Calculated properties

Q: What does r2SCAN give for fluorite-type PtSn$_2$?
A: The plasma frequency is 5.94 eV, the rms Fermi velocity is 10.1 ×10⁵ m/s and the resistivity times mean free path is 14.6 ×10⁻¹⁶ Ω m².